When GaGe2Bi (space group I-42d) is calculated with PET-OMat-S (machine-learned potential) (remark: without LO-TO splitting), the highest optical phonon frequency at Γ is 246 cm-1.
In experiments on CaI2 (P-3m1), the band gap is 6.0 eV. We ran r2SCAN meta-GGA on CaI2 (space group P42/mnm) and found that its theoretical electronic band gap is 3.82 eV.